[TASK] V_Ge near the interface of Si0.75Ge0.25 grown pseudomorphically on Si(001), 4.9 Å into the Si0.75Ge0.25 from interface 1, at a site bonded to 1 Ge + 3 Si (remark: one site in one model; the same calculation in HSE06 missed its lab check): defect transition level (0/-1) above EV of Si0.75Ge0.25 = 0.38 eV, defect transition level (-1/-2) above EV of Si0.75Ge0.25 = 0.55 eV
[r2SCAN meta-GGA] O vacancy near the interface of SiO2 on Si0.75Ge0.25(110) at the in-plane lattice constant of Si, 5.5 Å into the amorphous SiO2 from interface 2, at a site bonded to 2 Si (remark: one site in one model; one charge is only metastable; not converged with the cell's size; the same calculation in HSE06 missed its lab check): defect transition level (+2/+1) above EV of Si0.75Ge0.25 = -0.87 eV, defect transition level (+2/0) above EV of Si0.75Ge0.25 = -1.43 eV
[HISS] a Si dangling bond (backed by two Ge and one Si) with added S near the interface of HfO2/SiO2 on Si0.75Ge0.25(001) strained to Si, 0.6 Å into the Si0.75Ge0.25 from interface 4, the lower (001) face of Si0.75Ge0.25 against SiO2 (remark: one site in one model; a metastable level in HSE06; a lower structure may be missing; the passivant also bonds to other atoms; the same calculation in HSE06 missed its lab check): defect transition level (+1/0) above EV of Si0.75Ge0.25 = 0.36 eV